Computed values

PBEsol gives Ti4NiZn (P4/mmm) an electronic density of states near the Fermi level (within about 0.4 eV) of 0.846 states/eV per atom.

PBEsol gives orthorhombic HfMoZrCN₂ (Cmcm, orthorhombic) (16 GPa) an electronic density of states near the Fermi level (within about 0.4 eV) of 0.496 states/eV per atom.

r²SCAN gives Ta2Nb3VN6 (P-6m2) an electronic density of states near the Fermi level (within about 0.4 eV) of 0.250 states/eV per atom.

vdW-DF-cx gives TiSn3S6Te2 (P3m1) (-1.5% uniaxial strain along [11-20]) an electronic density of states near the Fermi level (within about 0.4 eV) of 0.308 states/eV per atom.

WC predicts that orthorhombic Ti₃Mo₂WGe₂Si (Amm2, orthorhombic) has an electronic density of states near the Fermi level (within about 0.4 eV) of 0.777 states/eV per atom.

BEEF-vdW predicts that V2CAs2 (C2/m) has an electronic density of states near the Fermi level (within about 0.4 eV) of 0.644 states/eV per atom.

GAM predicts that ScCu4Sn (F-43m) has an electronic density of states near the Fermi level (within about 0.4 eV) of 0.594 states/eV per atom.

r²SCAN predicts that Pt10SiGe (P-1) (remark: doubtful: the cells may differ in a second way, such as a distortion that only some of them made, so their differences needn't come from the stated change) has an electronic density of states near the Fermi level (within about 0.4 eV) of 0.756 states/eV per atom and a highest Γ-point phonon frequency of the simulation cell of 416.2 cm⁻¹.

TPSS predicts that HfZr2Ir6Pt3 (C2/m) has an electronic density of states near the Fermi level (within about 0.4 eV) of 0.516 states/eV per atom.

LDA gives monoclinic TaPt₂Se₂S₃Te (Cm, monoclinic) an electronic density of states near the Fermi level (within about 0.4 eV) of 0.311 states/eV per atom.

PBEsol predicts that orthorhombic Mg₃Ni₄Pd₂Sb₃ (Imm2, orthorhombic) has an electronic density of states near the Fermi level (within about 0.4 eV) of 0.435 states/eV per atom, an isotropic shear modulus μ (Hill approximation) of 33.90 GPa, an E_Hill of 92.93 GPa, a highest Γ-point phonon frequency of the simulation cell of 281.8 cm⁻¹, an enthalpy of mixing ΔH_mix from the Fm-3m end members MgPd₂Sb and MgNi₂Sb of 23.54 meV atom⁻¹ and a Poisson's ratio ν_H in the Hill approximation of 0.371.

optB86b-vdW predicts that trigonal HgSiTe (P3m1, trigonal) has an electronic density of states near the Fermi level (within about 0.4 eV) of 0.341 states/eV per atom.

optB88-vdW gives cubic Ga₄BiSb₃ (P-43m, cubic) an electronic density of states near the Fermi level (within about 0.4 eV) of 0.077 states/eV per atom and an enthalpy of mixing ΔH_mix from the F-43m end members GaSb and GaBi of 5.664 meV atom⁻¹.

TM gives orthorhombic Sc₂IrPd (Cmmm, orthorhombic) an electronic density of states near the Fermi level (within about 0.4 eV) of 0.550 states/eV per atom.

LDA predicts that RuTi2 (I4/mmm) has an electronic density of states near the Fermi level (within about 0.4 eV) of 1.038 states/eV per atom.

r²SCAN predicts that Zr4NiCo (I422) has an electronic density of states near the Fermi level (within about 0.4 eV) of 1.126 states/eV per atom and a highest Γ-point phonon frequency of the simulation cell of 203.4 cm⁻¹.

HSE06 predicts that Sn2Mo2SSe7 (P3m1) has an electronic density of states near the Fermi level (within about 0.4 eV) of 0.124 states/eV per atom.

HSE06 gives monoclinic Y₄HfZrZn₆ (C2/m, monoclinic) an electronic density of states near the Fermi level (within about 0.4 eV) of 0.656 states/eV per atom.

WC gives 9R-barium ruthenate (uniaxially strained by +1.6% along [0001], zero transverse strain) an electronic density of states near the Fermi level (within about 0.4 eV) of 0.598 states/eV per atom.

HSE06 predicts that trigonal Ge₂Te₃ (P-31m, trigonal) has an electronic density of states near the Fermi level (within about 0.4 eV) of 0.302 states/eV per atom.

PBEsol gives rhombohedral TiAl₅ (R-3c, rhombohedral) an electronic density of states near the Fermi level (within about 0.4 eV) of 0.612 states/eV per atom.

OFR2 gives trigonal Ti₃Sn₂S₅Se₅ (P3m1, trigonal) (8 GPa) an electronic density of states near the Fermi level (within about 0.4 eV) of 0.249 states/eV per atom.

BEEF-vdW predicts that tetragonal TaMo₂ (P4/mmm, tetragonal) has an electronic density of states near the Fermi level (within about 0.4 eV) of 0.575 states/eV per atom.

PBEsol predicts that ScSe (P63/mmc) has an electronic density of states near the Fermi level (within about 0.4 eV) of 0.687 states/eV per atom and a highest Γ-point phonon frequency of the simulation cell of 270.3 cm⁻¹.